First-principles data

r²SCAN on HSE06 geometries predicts that Ga on the Mg site neighboring Li on the Mg site in MgO (magnesium oxide) (charge -1, spin 1/2, about C2v symmetry, nucleus: Mg with 6 O at 2.02 to 2.11 Å, 4.36 Å from the atom with the most spin, mean of 2 alike) (remark: this charge is never the stable one) has a magnesium-25 quadrupole coupling constant eQV_zz/h of -5.08 MHz and a N↑ − N↓ in the atom's Voronoi cell of 0.009 electrons.